orthorhombic κ-Ga2O3: theory against experiment

Direct gap. Calculations give 4.96 eV with GW (G₀W₀@r2SCAN), 4.28 eV with DFT-HSE06, 2.34 eV with DFT-PBEsol, 2.48 eV with DFT-PBE, 3.16 eV with DFT-r2SCAN and 3.16 eV with r2SCAN+SOC. In the lab it is 4.9 eV (smallest direct gap, ε (κ)) and 5.0 eV (smallest direct gap, ε (κ)).

Band gap. Calculations give 4.28 eV with DFT-HSE06, 4.96 eV with GW (G₀W₀@r2SCAN), 4.19 eV with TASK, 2.34 eV with DFT-PBEsol, 5.54 eV with DD-r2SCANH with spin-orbit coupling, 2.48 eV with DFT-PBE, 3.16 eV with r2SCAN+SOC, 3.16 eV with DFT-r2SCAN and 4.96 eV with G0W0 with spin-orbit coupling. Experiment gives 4.9 eV (κ).